DFT results

[r2SCAN+rVV10] Ta(100) [Im3̄m]/Ca₄As₂O(001) [I4/mmm] interface (remark: this method failed a lab check: work of separation): work of separation = 1.24 J/m²
[r2SCAN with hybrid band edges] GaN with a Nb₀.₇Al₀.₃O₂.₂ overlayer (remark: a learned potential made the glass; this method failed a lab check: barrier for electrons): electron barrier = 0.976 eV